compound  space group  case  functional  result
Mg3Cd  -  (111) film, about 8 Å thick, with Ag for the outermost Cd  LDA  average nearest-neighbor distance 2.984 angstrom; thickness t measured between outermost atomic centres 5.226 angstrom; nearest-neighbour separation between a substitutional atom and the host film 2.876 angstrom
GeSiN$_2$O  Cm, No. 8  (010) surface plane, film thickness 6.0 Å  PBE  average nearest-neighbor distance 1.701 angstrom; height difference between the highest and lowest nuclei in the film 5.669 angstrom; minimum nearest-neighbour distance 1.640 angstrom
ordered Hf$_{0.5}$Zr$_{0.5}$C  R-3m, No. 166  (10-10) surface plane, film thickness 4.7 Å  PBEsol  average nearest-neighbor distance 2.152 angstrom; height difference between the highest and lowest nuclei in the film 3.466 angstrom; minimum nearest-neighbour distance 2.133 angstrom
marcasite-type sodium superoxide  -  (010) surface plane, film thickness 11.1 Å  PBEsol  average nearest-neighbor distance 1.667 angstrom; height difference between the highest and lowest nuclei in the film 9.357 angstrom; minimum nearest-neighbour distance 1.334 angstrom
rhombohedral Bi2Se3  R-3m  sheet, 3 layers  PBE+D3(BJ)  average nearest-neighbor distance 2.901 angstrom; thickness t measured between outermost atomic centres 26.03 angstrom; mean spacing of neighbouring layers 9.510 angstrom
ordered W$_{0.5}$Mo$_{0.5}$C  P-6m2, No. 187  (11-20) surface plane, film thickness 4.3 Å  r²SCAN  average nearest-neighbor distance 2.077 angstrom; height difference between the highest and lowest nuclei in the film 2.706 angstrom; minimum nearest-neighbour distance 2.035 angstrom
ordered TlCl$_{0.5}$Br$_{0.5}$  R-3m, No. 166  (11-20) surface plane, film thickness 9.1 Å  PBEsol  average nearest-neighbor distance 2.986 angstrom; height difference between the highest and lowest nuclei in the film 6.966 angstrom; minimum nearest-neighbour distance 2.940 angstrom
TiVSi$_4$  F222, No. 22  (110) surface plane, film thickness 8.1 Å  PBE  average nearest-neighbor distance 2.470 angstrom; height difference between the highest and lowest nuclei in the film 7.104 angstrom; minimum nearest-neighbour distance 2.417 angstrom
PtCu$_3$  C2/m, No. 12  (010) surface plane, film thickness 6.8 Å  PBEsol  average nearest-neighbor distance 2.493 angstrom; height difference between the highest and lowest nuclei in the film 5.235 angstrom; minimum nearest-neighbour distance 2.466 angstrom
HgZnSeTe  P3m1, No. 156  (11-20) surface plane, film thickness 10.8 Å  r²SCAN  average nearest-neighbor distance 2.524 angstrom; height difference between the highest and lowest nuclei in the film 9.009 angstrom; minimum nearest-neighbour distance 2.371 angstrom
ordered Ga$_{0.5}$Al$_{0.5}$Bi  P3m1, No. 156  (11-20) surface plane, film thickness 6.7 Å  PBEsol  average nearest-neighbor distance 2.731 angstrom; height difference between the highest and lowest nuclei in the film 5.011 angstrom; minimum nearest-neighbour distance 2.716 angstrom
TiWGe$_2$Si$_2$  F222, No. 22  (110) surface plane, film thickness 8.2 Å  PBEsol  average nearest-neighbor distance 2.522 angstrom; height difference between the highest and lowest nuclei in the film 7.860 angstrom; minimum nearest-neighbour distance 2.478 angstrom
Ta$_2$NbSi$_6$  C222, No. 21  (001) surface plane, film thickness 13.1 Å  r²SCAN  average nearest-neighbor distance 2.580 angstrom; height difference between the highest and lowest nuclei in the film 11.13 angstrom; minimum nearest-neighbour distance 2.529 angstrom
InAlS$_3$  Cm, No. 8  two-dimensional crystal, layer count 3  PBE+D3(BJ)  average nearest-neighbor distance 2.395 angstrom; thickness t measured between outermost atomic centres 23.76 angstrom; mean spacing of neighbouring layers 8.926 angstrom
germanium diselenide  I-42d, No. 122  (110) surface plane, film thickness 15.0 Å  PBE  average nearest-neighbor distance 2.354 angstrom; height difference between the highest and lowest nuclei in the film 15.07 angstrom; minimum nearest-neighbour distance 2.178 angstrom
zinc-blende BP  F-43m  (110) surface, 12.8 Å film  PBEsol  average nearest-neighbor distance 1.932 angstrom; height difference between the highest and lowest nuclei in the film 11.46 angstrom; minimum nearest-neighbour distance 1.888 angstrom
L11 NiCu  -  (11-20) surface plane, film thickness 7.5 Å  PBE  average nearest-neighbor distance 2.433 angstrom; height difference between the highest and lowest nuclei in the film 6.241 angstrom; minimum nearest-neighbour distance 2.375 angstrom
TiRe  Cmmm, No. 65  (010) surface plane, film thickness 4.6 Å  PBE  average nearest-neighbor distance 2.598 angstrom; height difference between the highest and lowest nuclei in the film 2.330 angstrom; minimum nearest-neighbour distance 2.532 angstrom
ordered InSe$_{0.5}$S$_{0.5}$  P6$_3$mc, No. 186  two-dimensional crystal, layer count 3  PBE+D3(BJ)  average nearest-neighbor distance 2.593 angstrom; thickness t measured between outermost atomic centres 21.77 angstrom; mean spacing of neighbouring layers 8.248 angstrom
W$_2$MoSi$_4$Ge$_2$  C2, No. 5  (001) surface plane, film thickness 20.1 Å  PBE  average nearest-neighbor distance 2.541 angstrom; height difference between the highest and lowest nuclei in the film 18.35 angstrom; minimum nearest-neighbour distance 2.425 angstrom
PbFCl  P6$_3$/mmc, No. 194  (11-20) surface plane, film thickness 4.3 Å  r²SCAN  average nearest-neighbor distance 2.448 angstrom; height difference between the highest and lowest nuclei in the film 2.309 angstrom; minimum nearest-neighbour distance 2.256 angstrom
InGaAl2N4(100) surface  I-4, tetragonal  11.5 Å thick  PBE  average nearest-neighbor distance 1.898 angstrom; height difference between the highest and lowest nuclei in the film 10.72 angstrom; minimum nearest-neighbour distance 1.490 angstrom
wurtzite ZnSe  P63mc  (10-10) surface, 10.3 Å film  PBEsol  average nearest-neighbor distance 2.392 angstrom; height difference between the highest and lowest nuclei in the film 8.467 angstrom; minimum nearest-neighbour distance 2.326 angstrom
germanium monotelluride  -  (10-10) slab, ~7 Å thick, outermost Te replaced by S  PBEsol  average nearest-neighbor distance 2.671 angstrom; thickness t measured between outermost atomic centres 4.963 angstrom; nearest-neighbour separation between a substitutional atom and the host film 2.636 angstrom
Al2Ru  Fm-3m  (110) surface, 10.2 Å film  LDA  average nearest-neighbor distance 2.455 angstrom; height difference between the highest and lowest nuclei in the film 8.232 angstrom; minimum nearest-neighbour distance 2.426 angstrom
ordered In$_{0.5}$Ga$_{0.5}$Se  Cm, No. 8  two-dimensional crystal, layer count 3  PBE+D3(BJ)  average nearest-neighbor distance 2.531 angstrom; thickness t measured between outermost atomic centres 21.61 angstrom; mean spacing of neighbouring layers 8.153 angstrom
ordered Al$_{0.2}$Sc$_{0.8}$N  I4/m, No. 87  (100) surface plane, film thickness 13.9 Å  PBEsol  average nearest-neighbor distance 2.095 angstrom; height difference between the highest and lowest nuclei in the film 13.28 angstrom; minimum nearest-neighbour distance 1.952 angstrom
ferroelectric LiTaO3  R3c  (11-20) surface, 7.8 Å film  PBE  average nearest-neighbor distance 1.914 angstrom; height difference between the highest and lowest nuclei in the film 7.829 angstrom; minimum nearest-neighbour distance 1.804 angstrom
La$_3$PTe$_2$  I4/mmm, No. 139  (110) surface plane, film thickness 9.5 Å  PBEsol  average nearest-neighbor distance 2.951 angstrom; height difference between the highest and lowest nuclei in the film 6.691 angstrom; minimum nearest-neighbour distance 2.809 angstrom
NaCl-type thorium mononitride  -  (001) surface plane, film thickness 5.1 Å  r²SCAN  average nearest-neighbor distance 2.246 angstrom; height difference between the highest and lowest nuclei in the film 2.655 angstrom; minimum nearest-neighbour distance 2.246 angstrom
PbCdTe2  R-3m  (11-20) surface, 4.4 Å film  PBEsol  average nearest-neighbor distance 2.822 angstrom; height difference between the highest and lowest nuclei in the film 2.432 angstrom; minimum nearest-neighbour distance 2.774 angstrom
TaWN$_2$  P3m1, No. 156  (11-20) surface plane, film thickness 7.6 Å  PBEsol  average nearest-neighbor distance 1.979 angstrom; height difference between the highest and lowest nuclei in the film 6.622 angstrom; minimum nearest-neighbour distance 1.911 angstrom